DFT results

* YVO4 [No. 63]: rSCAN (remark: doubtful: it includes the strain energy of another functional's geometry) energy relative to the I41/amd structure 97.61 meV/atom